Calculated properties

According to r2SCAN, LaSc<sub>2</sub>Co<sub>9</sub> [R-3m] has a plasma frequency of 2.89 eV, a rms Fermi velocity of 2.10 ×10⁵ m/s, a resistivity times mean free path of 16.4 ×10⁻¹⁶ Ω m², a lowest plasma frequency of 2.62 eV, a highest plasma frequency of 3.36 eV and a resistivity times mean free path along best axis of 13.9 ×10⁻¹⁶ Ω m².
According to r2SCAN, La<sub>5</sub>MgSn<sub>3</sub> [P6<sub>3</sub>/mcm] has an electrons per atom (filled shells, La 5d) of 2.2, a band centre from the Fermi level (filled shells, La 5d) of -1.49 eV, an electrons per atom (filled shells, La 4f) of 0.1, a band centre from the Fermi level (filled shells, La 4f) of -1.02 eV, an electrons per atom (filled shells, Sn 5s) of 1.4 and a band centre from the Fermi level (filled shells, Sn 5s) of -6.94 eV.
At the r²SCAN+U level, CuMoF<sub>6</sub> [P-1] shows a mean Bader basin volume (Cu) of 8.9 Å³, a mean Bader basin volume (Mo) of 10.4 Å³ and a mean Bader basin volume (F) of 14.0 Å³.
According to r²SCAN+rVV10, cerium iodosulfide (CeSI) [Pbca] has a sizes of spin moments (with spin-orbit coupling, Ce) of 0.98 μB and a net spin moment (with spin-orbit coupling) of 0.99 μB per formula unit.